Computed values

DFT (PBE) run on Hf2ZrNbO8 in P-4m2, +2.4% biaxial strain in the (001) plane (remark: doubtful: the average over energy may be far from the value at the Fermi level itself, and can even change the other way) finished: density of states within about 0.4 eV of the Fermi level = 0.252 states/eV per atom
DFT (PBE) run on Ag2Cu7Sn3 in P3m1, no. 156 finished: density of states within about 0.4 eV of the Fermi level = 0.234 states/eV per atom
r2SCAN meta-GGA run on Ir11Ni in P-6m2, no. 187, under 4 GPa finished: density of states within about 0.4 eV of the Fermi level = 1.179 states/eV per atom
r2SCAN meta-GGA run on PtFe in R-3m, no. 166, -2% (0001) biaxial strain (remark: not the ground state) finished: density of states within about 0.4 eV of the Fermi level = 0.825 states/eV per atom, largest spin moment on one atom = 2.953 μB [observed: unstrained PtFe (chemically ordered): ordered moment = 2.8 μB (for Fe, neutron diffraction)]
DFT (PBE) run on MoVSe4 in Pc, no. 7 finished: density of states within about 0.4 eV of the Fermi level = 0.710 states/eV per atom, spin polarisation near the Fermi level = 25.15 %, largest spin moment on one atom = 1.336 μB
rev-vdW-DF2 run on HfTi2Ta3N6 in Pmm2, no. 25 finished: density of states within about 0.4 eV of the Fermi level = 0.422 states/eV per atom
r2SCAN meta-GGA run on SnGeSb4Se8 in P2/m, no. 10 finished: density of states within about 0.4 eV of the Fermi level = 0.383 states/eV per atom
DFT (PBE) run on HfGe2NbO8 in C222, no. 21 finished: density of states within about 0.4 eV of the Fermi level = 0.241 states/eV per atom
DFT (PBE) run on Mo3ReS8 in P-6m2, no. 187, under 1.5 GPa finished: density of states within about 0.4 eV of the Fermi level = 0.253 states/eV per atom
DFT-LDA run on ordered Ta0.125Nb0.875N in Fmm2, no. 42 finished: density of states within about 0.4 eV of the Fermi level = 0.126 states/eV per atom
DFT (PBEsol) run on WCoAl10 in R-3, no. 148 (remark: doubtful) finished: density of states within about 0.4 eV of the Fermi level = 0.472 states/eV per atom
DFT (PBE) run on SnGeSi4P8 in Pm, no. 6, at the lattice parameters of SnGeSi4As8 finished: density of states within about 0.4 eV of the Fermi level = 0.269 states/eV per atom
DFT (PBEsol) run on Ta2Cr3NbC6 in Pmmm (remark: doubtful) finished: density of states within about 0.4 eV of the Fermi level = 0.538 states/eV per atom
PBE+D3(BJ) run on Ag3CuIn8 in C222, no. 21, -4.5% (001) biaxial strain (remark: doubtful) finished: density of states within about 0.4 eV of the Fermi level = 0.347 states/eV per atom
vdW-DF-cx run on WMoS2Te2 in Pm, no. 6, -0.8% uniaxial strain parallel to [010] finished: density of states within about 0.4 eV of the Fermi level = 0.326 states/eV per atom
DFT (PBE) run on ScBa2Cu3O7 in Pmmm, no. 47 (remark: doubtful) finished: density of states within about 0.4 eV of the Fermi level = 0.273 states/eV per atom
DFT (PBE) run on Au2CuSn3 in P-3m1, no. 164, +0.75% uniaxial strain parallel to [0001] finished: density of states within about 0.4 eV of the Fermi level = 0.342 states/eV per atom
r2SCAN+rVV10 run on Ti4Ta3VC8 in C2/m (remark: doubtful: the average over energy may be far from the value at the Fermi level itself, and can even change the other way) finished: density of states within about 0.4 eV of the Fermi level = 0.328 states/eV per atom
WC run on Nb2TaCo3 in Cm, no. 8 finished: density of states within about 0.4 eV of the Fermi level = 1.030 states/eV per atom
DFT (PBEsol) run on monoclinic barium bismuthate in C2/m, no. 12 finished: density of states within about 0.4 eV of the Fermi level = 0.066 states/eV per atom
DFT (PBEsol) run on SnRuSe4 in Cmmm, no. 65 finished: density of states within about 0.4 eV of the Fermi level = 0.868 states/eV per atom
optB88-vdW run on HfWO4 in Pc, no. 7, under 7.5 GPa finished: density of states within about 0.4 eV of the Fermi level = 0.317 states/eV per atom
DFT-LDA run on ordered SnSe0.25Te1.75 in Pm, no. 6, at the lattice parameters of W4SeTe7 finished: density of states within about 0.4 eV of the Fermi level = 0.424 states/eV per atom
revTPSS run on ZnMnTe2 in Pmmm finished: density of states within about 0.4 eV of the Fermi level = 0.251 states/eV per atom, largest spin moment on one atom = 4.051 μB